DFT results

[HSE06 (CP2K, on a learned potential's structure)] interfacial B in -1.2%-strained Si(110)/SiO₂ (hop path Si⁰→Si³⁺→O, model A, entry #34: r(Si–Si) = 2.42 Å, θ(Si–O–Si) = 143°): energy difference for the hop (final minus initial) = 0.786 eV, migration barrier E_m = 1.37 eV
[r2SCAN (VASP, relaxed, spin orbit: False)] Sn for Si in plane 2 (site 1, with 1 Hf and 4 Si as neighbours) at a contact of amorphous Hf0.50Si0.50 on Si, sample 3: segregation energy ΔE_seg vs. bulk = -0.072 eV, electron injection barrier shift = 0.0369 eV, volume change on adding the dopant = 9.61 Å3
[LDA (CP2K, on a learned potential's structure)] (101̄4) grain boundary of ruthenium: specific GB resistivity γ = 0.6066 fΩ m²
[PET-MAD (a learned potential, unrelaxed)] gallium dopant occupying germanium site 4, surrounded by 3 Ti, 2 Ge and 2 Si, in the film of an a-Ti₀.₃₃(Si,Ge)0.67-on-Si₀.₅Ge₀.₅ contact (sample 3): segregation energy ΔE_seg vs. bulk = -0.173 eV
[PET-MAD (a learned potential)] O on Zn(0001) under +6% strain: E_ad of O at 1/4 ML coverage = -3.14 eV, differential adsorption energy of oxygen on going from 1/4 to 1/2 monolayer = -2.92 eV, adsorption energy of oxygen on increasing the coverage from 1/2 to 1 ML = -0.412 eV, out-of-plane O vibration frequency at 1/4 monolayer = 343 cm⁻¹
[PET-MAD (a learned potential)] C hopping along O-Si⁴⁺-O at a Si(001)/SiO2 interface, model A (around 29: Si-O-Si 148° and 165°): energy difference for the hop (final minus initial) = 1.11 eV, migration barrier E_m = 2.89 eV
[CCSD(T) (Psi4, basis: jun-cc-pV(Q+d)Z)] the insertion of BF into H3C-SiH3: product energy relative to separated reactants = -176.85 kJ/mol, attacker singlet/triplet gap = 347.56 kJ/mol
[LDA (CP2K, on a learned potential's structure)] Σ13(134) Rh grain boundary with Si at interstitial site 1: specific GB resistivity γ = 0.5295 fΩ m²
[r2SCAN] interstitial P in the amorphous film of an a-Pt₀.₅₀Si₀.₅₀/Si contact (site 3, 5 Pt and 3 Si neighbors, sample 3) (remark: the film changed): volume change on adding the dopant = 11.5 Å3, post-dopant-removal residual energy = -0.16 eV, absolute residual volume change after dopant removal = 1.9 Å3
[r2SCAN (VASP, relaxed)] a-Ti₀.₅₀Si₀.₅₀/Si (contact sample 1, dopant: Ga_Si, plane 3, site 1, NN: 4 Si): segregation energy ΔE_seg vs. bulk = -1.17 eV, electron injection barrier shift = 0.241 eV, volume change on adding the dopant = -0.186 Å3
[HSE06] B hopping along O-Si⁴⁺-NH(for O) at a thick rough Si(001)/SiO2 interface, model C (around 24: Si-O-Si 136° and 125°) at -2.0% strain with charge +1: energy difference for the hop (final minus initial) = -0.541 eV, migration barrier E_m = 1.47 eV
[LDA (CP2K, unrelaxed, basis: double-ζ polarised)] C–S co-doped Σ13(134) boundary of molybdenum (C in interstice 1, S substituted for Mo at the small-volume site): specific GB resistivity γ = 1.084 fΩ m²
[PET-MAD (a learned potential)] oxygen on W(110), after 1000 L of O2 at 250 K: differential O adsorption energy at the final coverage = -4.42 eV, average oxygen chemisorption energy = -4.78 eV
[PET-MAD (a learned potential)] Σ17(223) boundary in copper containing S in interstitial void 3 and missing both its loosely packed atom and its tightly packed atom: grain boundary segregation energy per defect = -0.768 eV, volume expansion per unit boundary area = 0.769 angstrom
[r2SCAN (VASP, on a learned potential's structure)] P diffusion jump via Si⁰–Si³⁺–O at the SiO₂/Si(110) interface (model C, entry 40, d(Si–Si) = 2.34 Å, ∠Si–O–Si = 140°): formation energy (reference: atom in c-Si) = 2.62 eV, energy difference for the hop (final minus initial) = 0.969 eV
[a tunnelling model on HSE06+SOC] sulfur impurity occupying silicon site 8 in plane 4, surrounded by 4 Si, at an amorphous Ti₀.₅₀Si₀.₅₀ contact on silicon (wide sample 9): decimal logarithm of the specific contact resistivity in ohm cm² = -9.37